First-principles data

| Formula | Space group | Method | c13 [GPa] | c44 [GPa] | Poisson's ratio (Hill) | Speed of sound (longitudinal, polycrystalline) [km/s] | S-wave velocity of the polycrystalline material [km/s] | ΘD (elastic) [K] |
|---|---|---|---|---|---|---|---|---|
| RhW | P-6m2 | PBEsol | 195.5 | 144.1 | 0.331 | 5.356 | 2.689 | 368.0 |